Computed values

clean Al(111), ordered monolayer of the carboxylic acid C13H26O2 (R-COOH → RCOO* + ½ H2, R = dodecyl), coverage 3.63 molecules nm⁻², 1 per surface cell
functional: BEEF-vdW on rev-vdW-DF2 geometries
remark: not checked against measurements
WF of the uncoated surface: 4.29 eV